DFT results

Task: estimate the r²SCAN result for boron in an interstitial position in moly disilicide (MoSi2) [I4/mmm] (B2H6 and H2 partial pressures of 1 bar each, compound formation neglected) (remark: not checked against measurements).
Answer: log₁₀ solubility of B (B/host atomic ratio) at 100 °C -22.3, log₁₀ solubility of B (B/host atomic ratio) at 400 °C -10.2 and log₁₀ solubility of B (B/host atomic ratio) at 800 °C -4.4

Task: estimate the PBEsol on rescaled RPBE geometries result for the B–vacancy complex in elemental iron (Fe) [Im-3m] (FM order, equilibrium vacancy population, B2H6/H2 mixture at 1 bar per gas, ignoring compound formation) (remark: not checked against measurements; beyond the dilute limit, so only a formal value).
Answer: log₁₀ solubility of B (B/host atomic ratio) at 100 °C 0.4, log₁₀ solubility of B (B/host atomic ratio) at 400 °C 3.1 and log₁₀ solubility of B (B/host atomic ratio) at 800 °C 4.5